First-principles data

3R-ScAgO2
functional: r2SCAN
theoretical Eg (direct): 3.135 eV

Y6AlGaN8 (space group C2/m), in the Y6ScGaN8 lattice
functional: LDA
theoretical Eg (direct): 0.691 eV

ScBN2 (space group Pmm2)
functional: r²SCAN+rVV10
theoretical Eg (direct): 1.125 eV

LaYAl2O6 (space group Imm2), under biaxial strain of +1% in the (001) plane
functional: HSE06@PBE
theoretical Eg (direct): 6.159 eV